{"compound": "Ca3Mg2In", "space_group": "Cmmm, no. 65", "method": "DFT (r2SCAN)", "field gradient Vzz (Mg) [×10²¹ V/m²]": -0.39, "field gradient's asymmetry (Mg)": 0.43, "quadrupole coupling size (Mg) [MHz]": 1.90, "highest NQR line (Mg) [MHz]": 0.551, "field gradient Vzz (In) [×10²¹ V/m²]": 4.05, "field gradient's asymmetry (In)": 0.00}
{"compound": "SrAgAs", "space_group": "P6_3/mmc, no. 194", "method": "DFT (r2SCAN)", "field gradient Vzz (As) [×10²¹ V/m²]": -8.86, "field gradient's asymmetry (As)": 0.00, "quadrupole coupling size (As) [MHz]": 66.6, "highest NQR line (As) [MHz]": 33.3}
{"compound": "MnCuSb2", "space_group": "Amm2, no. 38", "method": "DFT (r2SCAN)", "field gradient Vzz (Mn) [×10²¹ V/m²]": 1.11, "field gradient's asymmetry (Mn)": 0.36, "quadrupole coupling size (Mn) [MHz]": 8.83, "highest NQR line (Mn) [MHz]": 2.58, "field gradient Vzz (Cu) [×10²¹ V/m²]": -1.07, "field gradient's asymmetry (Cu)": 0.72}
{"compound": "FeN2F2", "space_group": "C2/m", "method": "r²SCAN+rVV10", "field gradient Vzz (F) [×10²¹ V/m²]": -4.96, "field gradient's asymmetry (F)": 0.31}
{"compound": "Zr6CN2", "space_group": "P-31m, no. 162", "method": "DFT (r2SCAN)", "field gradient Vzz (Zr) [×10²¹ V/m²]": -2.60, "field gradient's asymmetry (Zr)": 0.10, "quadrupole coupling size (Zr) [MHz]": 11.1, "highest NQR line (Zr) [MHz]": 3.31, "field gradient Vzz (C) [×10²¹ V/m²]": 0.04, "field gradient Vzz (N) [×10²¹ V/m²]": -0.14}
{"compound": "C16H12ClN3S", "space_group": "P-1, no. 2", "method": "r²SCAN+rVV10", "field gradient Vzz (S) [×10²¹ V/m²]": 13.9, "field gradient's asymmetry (S)": 0.66, "quadrupole coupling size (S) [MHz]": 23.3, "highest NQR line (S) [MHz]": 12.4, "field gradient Vzz (Cl) [×10²¹ V/m²]": 34.4, "field gradient's asymmetry (Cl)": 0.16}
{"compound": "CsLiTiS3", "space_group": "Cmcm, no. 63", "method": "DFT (r2SCAN)", "field gradient Vzz (Cs) [×10²¹ V/m²]": 9.02, "field gradient's asymmetry (Cs)": 0.18, "quadrupole coupling size (Cs) [MHz]": 0.748, "highest NQR line (Cs) [MHz]": 0.160, "field gradient Vzz (Li) [×10²¹ V/m²]": 0.048, "field gradient's asymmetry (Li)": 0.30}
{"compound": "NaSr2ReO6", "space_group": "P21/c", "method": "DFT (r2SCAN)", "field gradient Vzz (Na) [×10²¹ V/m²]": -0.36, "field gradient's asymmetry (Na)": 0.74, "quadrupole coupling size (Na) [MHz]": 0.909, "highest NQR line (Na) [MHz]": 0.495, "field gradient Vzz (Sr) [×10²¹ V/m²]": -4.03, "field gradient's asymmetry (Sr)": 0.28}
{"compound": "Ni2GaGe3", "space_group": "C222_1, no. 20", "method": "DFT (r2SCAN)", "field gradient Vzz (Ga) [×10²¹ V/m²]": -2.08, "field gradient's asymmetry (Ga)": 0.04, "quadrupole coupling size (Ga) [MHz]": 8.61, "highest NQR line (Ga) [MHz]": 4.31}
{"compound": "MgFeAlO4", "space_group": "P4_122, no. 91", "method": "r²SCAN+U", "field gradient Vzz (Mg) [×10²¹ V/m²]": 0.52, "field gradient's asymmetry (Mg)": 0.24, "quadrupole coupling size (Mg) [MHz]": 2.50, "highest NQR line (Mg) [MHz]": 0.741, "field gradient Vzz (Fe) [×10²¹ V/m²]": 1.99, "field gradient's asymmetry (Fe)": 0.29}
{"compound": "Am3SbO3", "space_group": "C2/m, no. 12", "method": "DFT (r2SCAN)", "field gradient Vzz (Sb) [×10²¹ V/m²]": 19.9, "field gradient's asymmetry (Sb)": 0.36, "quadrupole coupling size (Sb) [MHz]": 261, "highest NQR line (Sb) [MHz]": 76.3}
{"compound": "BaAu2SnTe4", "space_group": "I222", "method": "r²SCAN+rVV10", "field gradient Vzz (Te) [×10²¹ V/m²]": -42.5, "field gradient's asymmetry (Te)": 0.90}
{"compound": "FeNiZn2", "space_group": "P4/mmm, no. 123", "method": "DFT (r2SCAN)", "field gradient Vzz (Fe) [×10²¹ V/m²]": 6.14, "field gradient's asymmetry (Fe)": 0.00, "field gradient Vzz (Ni) [×10²¹ V/m²]": 2.95, "field gradient's asymmetry (Ni)": 0.00, "quadrupole coupling size (Ni) [MHz]": 11.6, "highest NQR line (Ni) [MHz]": 5.78}
{"compound": "KSb2", "space_group": "C2/m, no. 12", "method": "r²SCAN+rVV10", "field gradient Vzz (K) [×10²¹ V/m²]": -1.51, "field gradient's asymmetry (K)": 0.20, "quadrupole coupling size (K) [MHz]": 2.21, "highest NQR line (K) [MHz]": 1.11}
{"compound": "VWAl", "space_group": "Cmcm, no. 63", "method": "DFT (r2SCAN)", "field gradient Vzz (V) [×10²¹ V/m²]": 3.94, "field gradient's asymmetry (V)": 0.48, "quadrupole coupling size (V) [MHz]": 4.95, "highest NQR line (V) [MHz]": 1.04, "field gradient Vzz (W) [×10²¹ V/m²]": 11.7, "field gradient's asymmetry (W)": 0.26}
{"compound": "Ba5Al5Si", "space_group": "P-6m2, no. 187", "method": "DFT (r2SCAN)", "field gradient Vzz (Si) [×10²¹ V/m²]": 0.27, "field gradient's asymmetry (Si)": 0.00}
{"compound": "BaRhZn2In", "space_group": "P4/mmm, no. 123", "method": "DFT (r2SCAN)", "field gradient Vzz (Ba) [×10²¹ V/m²]": -0.68, "field gradient's asymmetry (Ba)": 0.00, "quadrupole coupling size (Ba) [MHz]": 3.87, "highest NQR line (Ba) [MHz]": 1.94, "field gradient Vzz (Rh) [×10²¹ V/m²]": 1.40, "field gradient's asymmetry (Rh)": 0.00}
{"compound": "CrO2Cl2", "space_group": "P2_1, no. 4", "method": "r²SCAN+rVV10", "field gradient Vzz (Cr) [×10²¹ V/m²]": -5.27, "field gradient's asymmetry (Cr)": 0.27, "quadrupole coupling size (Cr) [MHz]": 19.1, "highest NQR line (Cr) [MHz]": 9.67}
{"compound": "FrFe2Te3", "space_group": "Cmcm, no. 63", "method": "r²SCAN+rVV10", "field gradient Vzz (Fr) [×10²¹ V/m²]": -4.92, "field gradient's asymmetry (Fr)": 0.40, "field gradient Vzz (Fe) [×10²¹ V/m²]": 4.07, "field gradient's asymmetry (Fe)": 0.56}
{"compound": "NaCO2Cl", "space_group": "C2/m", "method": "DFT (r2SCAN)", "field gradient Vzz (Na) [×10²¹ V/m²]": 1.02, "field gradient's asymmetry (Na)": 0.23, "quadrupole coupling size (Na) [MHz]": 2.57, "highest NQR line (Na) [MHz]": 1.30, "field gradient Vzz (C) [×10²¹ V/m²]": -3.62, "field gradient's asymmetry (C)": 0.05}
{"compound": "ZrFeSi", "space_group": "Pnma, no. 62", "method": "DFT (r2SCAN)", "field gradient Vzz (Si) [×10²¹ V/m²]": 1.25, "field gradient's asymmetry (Si)": 0.26}
{"compound": "RuBi4I2", "space_group": "I4/m", "method": "r²SCAN+rVV10", "field gradient Vzz (Ru) [×10²¹ V/m²]": -3.27, "field gradient's asymmetry (Ru)": 0.00, "quadrupole coupling size (Ru) [MHz]": 36.3, "highest NQR line (Ru) [MHz]": 10.9, "field gradient Vzz (I) [×10²¹ V/m²]": 33.1, "field gradient's asymmetry (I)": 0.60}
{"compound": "Zr2Rh2Ge", "space_group": "C2/c, no. 15", "method": "DFT (r2SCAN)", "field gradient Vzz (Zr) [×10²¹ V/m²]": -5.14, "field gradient's asymmetry (Zr)": 0.91, "quadrupole coupling size (Zr) [MHz]": 21.9, "highest NQR line (Zr) [MHz]": 5.87, "field gradient Vzz (Rh) [×10²¹ V/m²]": 9.84, "field gradient's asymmetry (Rh)": 0.88}
{"compound": "Ca4GeP4", "space_group": "P4_2/nmc, no. 137", "method": "DFT (r2SCAN)", "field gradient Vzz (Ca) [×10²¹ V/m²]": 1.31, "field gradient's asymmetry (Ca)": 0.99, "quadrupole coupling size (Ca) [MHz]": 1.29, "highest NQR line (Ca) [MHz]": 0.247, "field gradient Vzz (Ge) [×10²¹ V/m²]": 0.097, "field gradient's asymmetry (Ge)": 0.00}